{"compound": "orthorhombic Ga2Ge7", "space_group": "Cmc21", "method": "r²SCAN", "calculated band gap [eV]": 0.0}
{"compound": "orthorhombic Ti3C", "space_group": "Pbcn", "method": "r²SCAN", "calculated band gap [eV]": 0.0}
{"compound": "orthorhombic NbHfLaO5", "space_group": "Pbca", "method": "r²SCAN", "calculated band gap [eV]": 1.6}
{"compound": "Mn4OsIr2Ga", "space_group": "I-4m2", "method": "r²SCAN", "calculated band gap [eV]": 0.0}
{"compound": "orthorhombic Os2RaO6", "space_group": "P212121", "method": "HSE", "calculated band gap [eV]": 1.8}
{"compound": "Lu2In3P5", "space_group": "P2/m", "method": "r2SCAN+rVV10", "calculated band gap [eV]": 0.1}
{"compound": "tetragonal GaCr3", "space_group": "P4/mmm", "method": "r²SCAN", "calculated band gap [eV]": 0.0}
{"compound": "orthorhombic InAlO2H2F4", "space_group": "Imma", "method": "HSE", "calculated band gap [eV]": 5.7}
{"compound": "orthorhombic In2CuGeO6", "space_group": "Pbcm", "method": "r²SCAN", "calculated band gap [eV]": 1.4}
{"compound": "triclinic C26H22O2N6S16", "space_group": "P-1", "method": "HSE06+D3", "calculated band gap [eV]": 1.0}
{"compound": "triclinic Nb4AuNaBr4F24", "space_group": "P-1", "method": "HSE", "calculated band gap [eV]": 1.9}
{"compound": "orthorhombic Fe2SrO5", "space_group": "Pmc21", "method": "r2SCAN+U", "calculated band gap [eV]": 0.0}
{"compound": "tetragonal RuInO4", "space_group": "I41md", "method": "HSE", "calculated band gap [eV]": 1.8}
{"compound": "rhombohedral Sc2C3N6", "space_group": "R-3c", "method": "HSE", "calculated band gap [eV]": 4.7}
{"compound": "tetragonal WBa2S5", "space_group": "I4/mcm", "method": "r²SCAN", "calculated band gap [eV]": 0.0}
{"compound": "BiAuO2", "space_group": "C2/m", "method": "HSE", "calculated band gap [eV]": 0.7}
{"compound": "Ir2WTe6", "space_group": "P-1", "method": "r2SCAN+rVV10", "calculated band gap [eV]": 0.1}
{"compound": "triclinic Sc3NiO6", "space_group": "P-1", "method": "HSE", "calculated band gap [eV]": 2.2}
{"compound": "rhombohedral SrZrB2O6", "space_group": "R-3", "method": "HSE", "calculated band gap [eV]": 6.5}
{"compound": "tetragonal ZrMnPbO5", "space_group": "P42/nmc", "method": "r2SCAN+U+rVV10", "calculated band gap [eV]": 1.5}
{"compound": "monoclinic Ge2Se3", "space_group": "C2/m", "system": "spin polarisation off", "method": "r2SCAN+rVV10", "calculated band gap [eV]": 1.4, "experimental value": "Ge2Se3 (amorphous): optical gap 1.8 eV"}
{"compound": "monoclinic NbCo2BaN3", "space_group": "P21/m", "method": "HSE", "calculated band gap [eV]": 0.0}
{"compound": "Ba2SnO3", "space_group": "P-3", "method": "r²SCAN", "calculated band gap [eV]": 2.5}
{"compound": "tetragonal NiNa2O2", "space_group": "I4/mmm", "method": "r2SCAN+U", "calculated band gap [eV]": 2.1}